First-principles data

r²SCAN gives Si3Ge:N (P-4m2, [N] = 2.5×10²⁰ cm⁻³, 0.694% of Si sites) (ordered alloy, supercell with periodic neutral dopants, site neighbouring 4 Si, lattice constants from r2SCAN for the undoped host, m site, no spin-orbit) (remark: not checked against measurements) an energy of the conduction valley at 0.33 of the way from Γ to Z relative to the band edge (undoped host) of 0.189 eV and a change on doping in the energy of the conduction valley at 0.33 of the way from Γ to Z relative to the band edge of 0.022 eV.